Formula  Functional  d_min(C–Mo), adsorbate C to surface Mo [Å]  Largest C-C bond length inside the adsorbate [Å]
cyclo[C(CHCH2)CHCHCHCH] adsorbed on Mo(110)  rev-vdW-DF2  2.20  1.48